Simulation summary

At the transition-state theory on optB88-vdW//r2SCAN+rVV10 level, diethylzinc adsorbed on a full inhibitor layer of (dimethylamino)trimethylsilane (bound by SiMe3(NMe2) + H* → SiC3H9* + C2H7N; 2.7 per nm²) on amorphous Al2O3 with 7.2 OH per 100 Å² of surface (surface cell area 1.11 nm²) (remark: not checked against measurements; one patch of a glass that a learned potential made; the slab has a lower form; with estimated vibrations) shows an Arrhenius activation energy of molecular desorption at 250 °C of 0.77 eV, a log10 of the rate constant for non-dissociative desorption in s⁻¹ at 150 °C of 7.8, a log10 of the rate constant for non-dissociative desorption in s⁻¹ at 250 °C of 9.6 and a log10 of the rate constant for non-dissociative desorption in s⁻¹ at 350 °C of 10.7.